At the BEEF-vdW on rescaled rev-vdW-DF2 geometries level, out-diffusion of boron at the (100) face of rhodium (1.7 B atoms/nm², from its most stable site 2.15 to 4.3 Å deep to that up to 2.15 Å deep) (remark: not checked against measurements) shows a zero-point-exclusive overall barrier height of 1.83 eV.

According to r2SCAN+rVV10//rev-vdW-DF2, the reaction SiH2I2* → SiH2I* + I* on Si-terminated C54-TiSi2(111) precovered with 3.9 (Cp) per nm² (1.82 nm² cell) (remark: the same calculation in rev-vdW-DF2 missed its lab check on clean surfaces' barriers; the layer has a lower arrangement that the search missed; the barrier may be far too high, as the top wasn't joined to the reactant; any barrier to entering the layer is left out; no saddle, as the path falls straight to the products) has an apparent barrier along the proposed path, referenced to the gas-phase reactant of 0.34 eV.

According to DFT-PBEsol, a single Ti adatom on Al(111) under 1.5% of biaxial tension (remark: the same calculation in r2SCAN+rVV10 missed its lab check on metal adatoms) has an Ead, free-atom reference (negative for exothermic adsorption) of -3.716 eV.

According to DFT-r2SCAN, an O atom (bonded to 1 Ga and 2 Zn at 1.84 to 1.94 Å) in Ga-Zn-O in the amorphous phase (Ga:Zn at. ratio 1:5) (defect-free, quenched sample 3) (remark: such values missed their lab check; a learned potential made the glass; the sign means little, as η is near 1) has a C_Q(¹⁷O) of -4.35 MHz and an EFG asymmetry parameter η of 0.96.

At the r2SCAN+rVV10 level, the reaction GaCl3(g) + H* → GaCl2* + HCl(g) (exchange with a surface group; the molecule's Cl atom bonds to the surface group's H atom, and the rest of the molecule stays on the surface) at a surface P atom on (2 × 2) reconstruction of H-covered GaP(001) (one H on each dimer, 1.18 nm² cell) (remark: not checked against measurements; no saddle was found) shows a barrier height ΔE‡ referenced to the adsorbed reactant state of 2.17 eV.

According to DFT-r2SCAN, C on As's site next to interstitial H in cubic BAs (F-43m) (charge -1, C3v symmetry, local vibrational mode: the highest of 7 found about its light atoms, mainly a stretch of B-H) (remark: further local modes may be missing; rough, as the stretch pulls hard on its neighbours) has a harmonic frequency ω of 2165 cm^-1, a vibrational wavenumber in the harmonic approximation using a cell with 64 sites and a single k point of 2138 cm^-1, a harmonic wavenumber with deuterium substituted for the hydrogen atom of the defect of 1604 cm^-1 and a harmonic frequency with ¹⁰B replacing one ¹¹B atom 1.21 Å from the defect's H of 2174 cm^-1.

At the LDA on PBEsol geometries level, randomly distributed substitutional Ni on Al sites in trinickel aluminide (No. 221) (12.0 per 100 lattice sites, or 48% of the Al sites, begun with parallel moments) (remark: any ferromagnetism of this host is weak, and may not be real) shows a Fermi-level DOS per atom of 1.5 states/(eV atom).

According to r2SCAN+rVV10, the etch step (*Ge)GeCl3 + H(g) → *Ge• + GeHCl3(g) (H• breaking the last Ge-Ge back bond; once the site has reacted with 2 Cl2) on Si0.5Ge0.5(100)-(2×1):Cl (one Cl per dimer atom) (at a site with one Ge that starts bonded to Cl at 2.17, Cl at 2.17, Cl at 2.19 and Ge at 2.57 Å, whose 2.57 Å bond breaks, 1.22 nm² cell) (remark: includes the strain of a crowded layer; its k-points omit Γ, so the gap may be too wide; may include the relief of strain in an etched pit; one random arrangement of the alloy) has an E_HOMO − E_vac of the slab (after the step, any gaseous product desorbed) of -5.83 eV and a lowest unoccupied eigenvalue of the reacted slab, referenced to the vacuum level, with no gas-phase products present of -5.03 eV.

At the rev-vdW-DF2 level, adsorbed MoCl4 on Mo(321) with preadsorbed Si at 5.4 atoms/nm² (1.11 nm² cell) (remark: it may split as it lands) shows a smallest bond length between Mo of the adsorbate and Si of the surface of 2.52 Å, a nearest-neighbour distance from adsorbate Mo to surface Mo of 2.79 Å, a smallest bond length between Cl of the adsorbate and Si of the surface of 2.21 Å, a smallest bond length between Cl of the adsorbate and Mo of the surface of 2.46 Å and a longest Mo–Cl bond in the adsorbed species of 2.64 Å.

According to LAK with a full core hole on r2SCAN geometries, an O atom (neighbours Ga at 1.82 Å (which has 4 O), Ga at 1.89 Å (4 O), Zn at 2.00 Å (4 O)) in Ga-Zn-O in the amorphous phase (Ga:Zn at. ratio 1:2) (defect-free, quenched sample 5, 1 eV broadening, energy scale calibrated to ZnO's measured peak) (remark: such values missed their lab check; a learned potential made the glass) has an oxygen K-edge photoabsorption onset (defined by σ reaching 0.25 Mb) of 532.34 eV, an O K-edge XAS intensity-weighted average energy (IWAE, 528–548 eV) of 538.63 eV, a X-ray absorption peak energy Ep (O K edge, 1st of 3 peaks) of 535.8 eV, an energy of the 2nd of 3 peaks in the O K-edge XANES of 540.5 eV and an O K-edge XANES peak position (peak 3 of 3) of 544.2 eV.

According to DFT-r2SCAN, an O atom (bonded to 3 Ga; 2.77 Å from the defect) at an O vacancy holding one H (charge -1; as H on metal; the missing O was bonded to 1 In, 1 Ga and 1 Zn; nearest metals Ga at 1.7 Å, In at 2.0 Å, Zn at 2.2 Å, Ga at 3.2 Å and Ga at 3.7 Å) in amorphous InGaZnO_x (In/Ga/Zn molar ratio 1/4/1) (remark: not checked against measurements; a learned potential made the glass; metals trap two of the electrons, and in HSE06 such forms are almost never as stable as charge +1; without the cell's charged background, about 0.2 eV higher per unit of positive charge; with the core hole its sign may differ) has an O 1s binding energy shift in the initial-state approximation, relative to the O mean in the pristine film of 0.43 eV and a change in the atom's initial-state O 1s binding energy on introducing the defect of 0.11 eV.

According to HSE06 on r2SCAN geometries, a Ga atom (bonded to 4 O; 3.13 Å from the defect) at interstitial H (charge -1; as a hydroxyl; nearest metals Ga at 2.5 Å, In at 2.7 Å, Ga at 2.9 Å, In at 2.9 Å and Ga at 3.1 Å) in amorphous InGaZnO_x (In/Ga/Zn molar ratio 2/3/1) (remark: such values missed their lab check; a learned potential made the glass; metals trap two of the electrons, and in HSE06 such forms are almost never as stable as charge +1) has a ⁷¹Ga C_Q of 20.8 MHz.

According to DFT-PBEsol, the band of the scissor of NH2 bonded to Si (4 modes per cell) at the reacting site before the step N-H* + SiMe3(NMe2) → N-SiMe2(NMe2)* + CH4 on β-Si3N4(0001) functionalized with NH2 at 6.0/nm² and NH at 6.0/nm² (1.5 nm² cell) (remark: not checked against measurements; rough, from few k-points) has an infrared band strength per cell, summed over the two in-plane axes of 38 km/mol.

At the rev-vdW-DF2 level, SiH2Cl adsorbed on Si-terminated MnP-type RhSi(011) (axes b < a < c) precovered with 4.4 CH2CHCH2 per nm² (1.58 nm² cell) (remark: this method missed its lab check on clean surfaces; the layer rearranges into a higher form than its reference, and a lower one may exist; an adsorbed state may be short-lived) shows a change in adsorption energy relative to the clean surface (positive = weaker binding) of 0.79 eV.

According to rev-vdW-DF2//r2SCAN+rVV10, the removal of one surface atom as H2O(g) on initially clean rutile GeO2(110) with 3.7 adsorbed HBr molecules per nm² (1.07 nm² cell) (remark: not checked against measurements; an upper bound; sensitive to the slab's thickness) has an E_removal (easiest site found, any ligands from the surface) of 3.02 eV.

According to transition-state theory on r2SCAN+rVV10, the reaction Si-C + CH3OH → Si-OCH3 + H-C of one molecule with one Si-C bond in amorphous SiBCN with 8% H (modelled as Si28B24N54C8H10) (at one 1.9 Å bond picked as typical, with the attacked Si bonded to 3 N and 1 C, and the leaving C to 2 B and 2 Si at angles of 99°, 107° and 119° to the bond) (remark: not checked against measurements; the glass is a bond-switching model; other bonds change too; this glass's gap and easiest reactions may be those of defects; may be several orders of magnitude too high; the highest of 2 saddles; includes the molecule's move from another atom, where it may react more easily; no tunnelling or back reaction) has a log10 of the rate constant in s⁻¹ from the pre-reaction complex at 25 °C of -108.9.

According to PBE0-D3(BJ)/SMD//B3LYP-D4 with no outer waters, the aqueous conversion of [Hg(C2H3N3)2(H2O)3]²⁺ (distorted square pyramidal, singlet, ligand bound by 2 ring N, protonated at ring N ×2) to [Hg(C2H3N3)2(H2O)2]²⁺ (seesaw, singlet, ligand bound by 2 ring N, protonated at ring N ×2) (balanced by liquid water; ligand, in any protonation state: 1,2,4-triazole) (remark: not checked against measurements; a structure keeps a stray imaginary mode) has a standard Gibbs free energy change at 25 °C of -13.6 kJ/mol.

At the r2SCAN+rVV10 level, a free-standing (111) film of 6 cation layers cut from monoclinic (P21/c) ZrO2 (bare, doped with 2 La for Zr and 1 O vacancy per 49 Å² cell, dopants in the outermost cation layer) (remark: not checked against measurements) shows a ΔE_sol(La) (hex. La2O3 in, monoclinic ZrO2 out) of -0.714 eV per La and a change in vacuum-level discontinuity on dopant incorporation (surface near the dopants minus remote surface) of -0.53 eV.

According to rev-vdW-DF2, Si2H6* on Ni/Si-terminated NiSi(111) precovered with 2.6 PF3/nm² (1.16 nm² cell) (remark: this method missed its lab check on clean surfaces; an adsorbed state may be short-lived; it binds differently on the clean surface) has a change in adsorption energy relative to the clean surface (positive = weaker binding) of 0.06 eV.

According to RPBE//rev-vdW-DF2, SiHI2/PtSi(011) (b < a < c setting, Si-terminated) with 6.3 I/nm² preadsorbed (1.58 nm² cell) (remark: the same calculation in rev-vdW-DF2 missed its lab check on clean surfaces) has an energy of formation from HI(g), SiH4(g) and H2(g) of 0.88 eV and a change in adsorption energy relative to the clean surface (positive = weaker binding) of 2.73 eV.

According to r2SCAN on r2SCAN+rVV10 geometries, a Cl atom (bonded to W, and to Co and Si of the surface) of intact adsorbed WOCl4 on clean Si-Co-Si trilayer-terminated CoSi2(111) (coverage 0.91 per nm²) (remark: partly dissociated, with a bond stretched by over 18%; at best metastable, as a reacted form is lower) has a ground-state Bader charge of Cl of -0.58 e, a Bader charge on core-ionised Cl, counting the hole's positive charge of -0.05 e and an adsorbate Bader electron gain in the core-hole state (overstates charge transfer) of 0.59.

According to binary-encounter-Bethe (BEB) theory on G0W0 levels//ωB97X-D3(BJ), gaseous BiOCl (name: chlorooxobismuth) (remark: not checked against measurements) has a Maxwellian electron-impact ionization rate coefficient at Te = 2 eV of 2.8e-16 m³/s, a Maxwellian electron-impact ionization rate coefficient at Te = 3 eV of 2.4e-15 m³/s, a Maxwellian electron-impact ionization rate coefficient at Te = 5 eV of 1.5e-14 m³/s and a Maxwellian electron-impact ionization rate coefficient at Te = 10 eV of 7.5e-14 m³/s.

At the harmonic transition-state theory on rev-vdW-DF2 level, the elementary step Co(CO)3(NO)* → Co(CO)2(NO)* + CO* over the Al/Co termination of CoAl(110) after deposition of 14.3 Al atoms per nm² (0.91 nm² cell) (remark: this method missed its lab check on clean surfaces' barriers; the surface itself rearranges; only an estimate, as no saddle converged; may be too fast, as any rise to the separated fragments isn't counted) shows a log10 of the reaction probability per gas-surface collision at 300 °C of 0.0.

At the LAK on r2SCAN geometries level, an O atom (bonded to 2 In and 1 Ga; to 3 In and 1 Ga without the defect; 3.55 Å from the defect) at interstitial H (charge +1; as a hydroxyl; nearest metals Ga at 2.4 Å, In at 2.6 Å, In at 2.8 Å, In at 2.9 Å and Zn at 3.2 Å) in amorphous InGaZnO_x (In/Ga/Zn molar ratio 10/1/1) (remark: such values missed their lab check; a learned potential made the glass; includes a lasting rearrangement of the glass) shows a C_Q(¹⁷O) of 3.89 MHz.

At the r2SCAN molecular dynamics level, the recoil ejection of HfF from the surface of reconstructed bare monoclinic HfO2(001) with 0.9 nm⁻² of O sites then each taken by 2 F (kick along the outward normal to the group HfF as a whole with ligands that it shared with its neighbours, which has 6 Hf-O and 1 F-Hf bonds to the surface and whose Hf lies 1.42 Å below the highest atom, 1.06 nm² cell at 0 K, one trajectory after a recoil of 23.85 eV, the departing fragment being the kicked atoms with any ligands that hung on them, less any that have broken away) shows an E⊥ of the departing fragment at 10.56 fs of 21.41 eV, an E⊥ of the departing fragment at 22.54 fs of 17.74 eV, an E⊥ of the departing fragment at 35.19 fs of 15.06 eV, an E⊥ of the departing fragment at 48.82 fs of 12.71 eV, an E⊥ of the departing fragment at 64.29 fs of 10.09 eV and an E⊥ of the departing fragment at 80.13 fs of 8.02 eV.

At the rev-vdW-DF2 level, NH2 on Ru(10-15) precovered with C(CH2)3 (trimethylenemethane) at 2.2 per nm² (1.35 nm² cell, tmm: trimethylenemethane) (remark: the layer has a lower arrangement that the search missed; the search may have missed a lower arrangement of the layer) shows a total net Bader charge summed over the adsorbate atoms of -0.37 e, a work-function difference between the surface with and without the adsorbate of -0.17 eV and a largest harmonic frequency of the adsorbed species of 3447 cm^-1.

According to B3LYP-D4/C-PCM, the cleavage of the Si-N bond in SiH(OH)2-NHSiH3 (Si3N4 cluster model) by aqueous HF in the presence of H3PO4 (3 further explicit waters, etchant at 1 mol/L, its parts already together, associative path) (remark: this method missed its lab check; ωB97M-V's Si-N barriers are far below those from measured etch rates) has a Gibbs energy change at 25 °C on going from the structure at the foot of the ωB97M-V barrier to the one at its top of 37.4 kJ/mol.

According to RPBE on rescaled r2SCAN geometries, the Mn-O pair (Mn on Co's site and interstitial O) in Co (Fm-3m) (108-site supercell) (remark: not checked against measurements; the functionals find different magnetic states) has an Eb of the most stable configuration found (Eb > 0 for attraction) of 0.221 eV.

According to rev-vdW-DF2//r2SCAN+rVV10, the reaction Sn-O-H* + GaMe3 → Sn-O-GaMe2* + CH4 (next cycle's ligand exchange; following O-H* + SnCl4 → O-SnCl3* + HCl and then O-SnCl3* + H2O → O-SnCl2(OH)* + HCl and then O-SnCl2(OH)* + H2O → O-SnCl(OH)2* + HCl and then O-SnCl(OH)2* + H2O → O-Sn(OH)3* + HCl; the grafted Sn is bonded to one O and one OH of the surface) on low-cristobalite SiO2(101) carrying 4.9 single (Q³) SiOH groups per 100 Å² (1.63 nm² cell) (remark: r2SCAN+rVV10 missed its lab check on barriers; the starting surface has a lower form) has a barrier height ΔE‡ referenced to the adsorbed reactant state of 0.64 eV, a ΔE‡ relative to separated reactants of -0.17 eV, a reverse barrier from the adsorbed products of 1.60 eV and an effective activation barrier E_eff (maximum height of any state above any preceding state, desorption included) of 0.64 eV.

According to r2SCAN+rVV10 on rev-vdW-DF2 geometries, an ordered monolayer of the thiol C18H38S (R-SH → RS* + H*, R = octadecyl, H* on a surface anion) on pristine (110) face of RuO2 (remark: this kind of calculation missed its lab check; r2SCAN+rVV10's magnetism here may be an artefact; at one density or more, without spin, though the layer may be magnetic) has a most favourable monolayer density in terms of energy per molecule (of 2.55, 3.4 and 5.1) of 2.55 molecules/nm².

At the LAK with a full core hole on r2SCAN geometries level, an O atom (neighbours Zn at 2.03 Å (which has 4 O), In at 2.08 Å (5 O), Zn at 2.09 Å (5 O), In at 2.20 Å (6 O)) in amorphous In-Ga-Zn oxide (In:Ga:Zn = 1:3:6) (defect-free, quenched sample 5, 1 eV broadening, energy scale calibrated to ZnO's measured peak) (remark: such values missed their lab check; a learned potential made the glass) shows an oxygen K-edge photoabsorption onset (defined by σ reaching 0.25 Mb) of 531.47 eV, an O K-edge XAS intensity-weighted average energy (IWAE, 528–548 eV) of 538.30 eV, a X-ray absorption peak energy Ep (O K edge, 1st of 2 peaks) of 533.9 eV and an energy of the 2nd of 2 peaks in the O K-edge XANES of 538.6 eV.

At the DFT-r2SCAN level, Be on Si's site at the 90° Shockley partial in Si (Fd-3m) (Burgers vector 1/6⟨112⟩, line along ⟨110⟩, glide plane (111), core structure: glide set, with the single-period reconstruction, one defect per 15.4 Å of line) shows a dNN(Be), bulk, q = -2 of 2.21 Å and a Löwdin atomic charge on Be in the bulk (q = -2) of 1.36 e.